## monoclinic SrOBr (space group C2/m), at 1.5 GPa
rVV10 results
atomic volume: 22.9 Å^3/atom

## tetragonal Au<sub>3</sub>BiS<sub>4</sub> (space group I-42m)
HSE06 results
enthalpy of formation: 0.13 eV per atom